DFT results

According to DFT (PBE), an isolated sheet of CdFeBr₄ (on the lattice of MnFeBr4) has a workfunction of 5.18 eV.